TiGe3O8 [Immm] | SevenNet-l3i5+D3(BJ) (machine-learned potential) | atomic volume 9.8 Å³/atom